crystal; symmetry; case; functional; volume [A^3/atom]
Mg2BeZn2Te5; I-4m2; -1.6% uniaxial strain along [110]; PET-OMAD-S (machine-learned potential); 28.6
Hf4MnRh3; P4/mmm; +0.8% uniaxial strain parallel to [110]; r2SCAN; 16.8